phonons alone in r2SCAN, at 300 K predicts that Al2ZnMo (I4/mmm) has an electron mean free path λ at room temperature (r2SCAN) of 52.1 nm. phonons alone in r2SCAN, at 300 K predicts that Sc3SiSe2 (Immm) has an electron mean free path λ at room temperature (r2SCAN) of 10.6 nm. phonons alone in r2SCAN, at 300 K gives Al9Co2Sr (I41/amd) an electron mean free path λ at room temperature (r2SCAN) of 4.1 nm. phonons alone in r2SCAN, at 300 K predicts that Zr2NH2 (P-3m1) has an electron mean free path λ at room temperature (r2SCAN) of 5.7 nm. phonons alone in r2SCAN, at 300 K predicts that Ca3Al2Ge2 (Immm) has an electron mean free path λ at room temperature (r2SCAN) of 8.4 nm. phonons alone in r2SCAN, at 300 K predicts that Mg7Sc3N2 (P-3m1) has an electron mean free path λ at room temperature (r2SCAN) of 12.4 nm. phonons alone in r2SCAN, at 300 K predicts that AlB2-type TiB2 (P6/mmm) has an electron mean free path λ at room temperature (r2SCAN) of 37.8 nm. phonons alone in r2SCAN, at 300 K predicts that Au3Ag2Rb (P6/mmm) has an electron mean free path λ at room temperature (r2SCAN) of 13.6 nm. phonons alone in r2SCAN, at 300 K gives Rh3Mg2Dy (I4/mmm) an electron mean free path λ at room temperature (r2SCAN) of 15.7 nm. phonons alone in r2SCAN, at 300 K gives MgCa3O (Pm-3m) an electron mean free path λ at room temperature (r2SCAN) of 11.2 nm. phonons alone in r2SCAN, at 300 K gives Ti4B2C2O (P-3m1) an electron mean free path λ at room temperature (r2SCAN) of 14.8 nm. phonons alone in r2SCAN, at 300 K gives Bi2NbHf (P4/nmm) an electron mean free path λ at room temperature (r2SCAN) of 18.1 nm. phonons alone in r2SCAN, at 300 K gives Al4Be16Rh3Ru (P-43m) an electron mean free path λ at room temperature (r2SCAN) of 20.0 nm. phonons alone in r2SCAN, at 300 K gives Pd3NiSi4 (P21/m) an electron mean free path λ at room temperature (r2SCAN) of 9.0 nm. phonons alone in r2SCAN, at 300 K predicts that V2CH (P3m1) has an electron mean free path λ at room temperature (r2SCAN) of 8.6 nm. phonons alone in r2SCAN, at 300 K predicts that Sc3As2Te (P-3m1) has an electron mean free path λ at room temperature (r2SCAN) of 14.0 nm. phonons alone in r2SCAN, at 300 K predicts that PbW2O6 (Fm-3m) has an electron mean free path λ at room temperature (r2SCAN) of 14.6 nm. phonons alone in r2SCAN, at 300 K predicts that HfTiC2 (R-3m) has an electron mean free path λ at room temperature (r2SCAN) of 20.9 nm. phonons alone in r2SCAN, at 300 K gives Zr5Si4 (P41212) an electron mean free path λ at room temperature (r2SCAN) of 3.6 nm. phonons alone in r2SCAN, at 300 K gives BiSnPt2 (P-6m2) an electron mean free path λ at room temperature (r2SCAN) of 10.0 nm. phonons alone in r2SCAN, at 300 K gives HoNiC2 (Amm2) an electron mean free path λ at room temperature (r2SCAN) of 4.2 nm. phonons alone in r2SCAN, at 300 K predicts that InY4S3 (Pm-3m) has an electron mean free path λ at room temperature (r2SCAN) of 14.7 nm. phonons alone in r2SCAN, at 300 K predicts that Ir8MgSc4Lu3 (P4/mmm) has an electron mean free path λ at room temperature (r2SCAN) of 82.2 nm. phonons alone in r2SCAN, at 300 K predicts that Sc2PS (P4/mmm) has an electron mean free path λ at room temperature (r2SCAN) of 9.0 nm.